Calculated properties

CoSi2 (Fm-3m), vanadium incorporated on the cobalt sublattice by DFT-r2SCAN (remark: not checked against measurements) => E_f − E_f,min for V sites, Co-rich limit bounded by zero native defect formation energy 2.81 eV, E_f − E_f,min for V sites, Si-rich limit bounded by zero native defect formation energy 1.87 eV, formation energy above that of the most favorable V site, for chemical potentials at the middle of their allowed range 2.34 eV
RuAl (Pm-3m), vanadium incorporated on the aluminum sublattice by DFT-PBEsol (remark: not checked against measurements) => E_f − E_f,min for V sites, Ru-rich limit bounded by zero native defect formation energy 0.00 eV, E_f − E_f,min for V sites, Al-rich limit bounded by zero native defect formation energy 0.00 eV, formation energy above that of the most favorable V site, for chemical potentials at the middle of their allowed range 0.00 eV
NiSi (Pnma), vanadium incorporated on the nickel sublattice by DFT-r2SCAN (remark: not checked against measurements) => E_f − E_f,min for V sites, Ni-rich limit bounded by zero native defect formation energy 1.01 eV, E_f − E_f,min for V sites, Si-rich limit bounded by zero native defect formation energy 0.00 eV, formation energy above that of the most favorable V site, for chemical potentials at the middle of their allowed range 0.00 eV
CoSi (P213), V on Co's site by RPBE (remark: not checked against measurements; it's magnetic in only some functionals) => E_f − E_f,min for V sites, Co-rich limit bounded by zero native defect formation energy 2.36 eV, E_f − E_f,min for V sites, Si-rich limit bounded by zero native defect formation energy 0.00 eV, formation energy above that of the most favorable V site, for chemical potentials at the middle of their allowed range 0.63 eV